DFT results

MgAu2Ga (P63/mmc) / r2SCAN with spin–orbit coupling (remark: not checked against measurements) / electron-phonon coupling strength λ 0.306 / transport electron-phonon coupling constant λ_tr along a 0.316 / transport EPC constant λ_tr (c axis) 0.307 / logarithmic average phonon frequency ω_log 10.5 meV
gas-phase reaction RuCpCl(CO)2 → RuCp(CO)2 + Cl / PBE0-D3(BJ) (remark: not checked against measurements) / bond dissociation enthalpy at 298 K 320.4 kJ mol⁻¹ / ΔS(298 K, 1 bar) for the reaction 138 J/(mol K)
NiCl2 (10-14) surface, reaction Ni(PF3)* + PF3(g) → Ni(PF3)2* at a top Ni atom (originally bonded to 5 Cl), A = 1.44 nm² per surface cell / RPBE//r2SCAN+rVV10 (remark: not checked against measurements; another spin state is close in energy) / ΔE of ligand uptake 1.05 eV
single Hf vacancy at the mixed Hf/Si-terminated Hf2Si(211) surface (CuAl2 type), ideal bulk truncation, energetically most favorable termination / RPBE (remark: the same calculation in r2SCAN missed its lab check on pure metals' adatoms; its lowest form is Si vacancy plus Si on Hf's site; a lower path may exist; this ideal face wouldn't be stable in equilibrium) / barrier height for migration crosswise to [-111] 2.84 eV / activation energy for diffusion perpendicular to [-111] (formation + migration), stoichiometric crystal at 300 °C 3.39 eV / energy barrier for migration transverse to [-111] from the lowest metastable minimum on the path 2.67 eV